formula; symmetry; case; functional; near-Fermi-level density of states (DOS, window half-width ≈ 0.4 eV) [states/eV per atom]
Hf2Ta3Ge4; P21/c; Sb substituting for Ge (next to 1 Ge, 4 Hf and 4 Ta), 1 in 16; r2SCAN-L; 0.397
SrMg₄Ge₃; #123; calcium substituting for strontium, 1-in-4 replacement; PBEsol; 0.205
Nb₆InS₈; #143; selenium substituting for sulfur (site 4 of 4), with 12.5% selenium; HSEsol; 0.182
Mg₆AuBi₂; #189; -; PBEsol; 0.268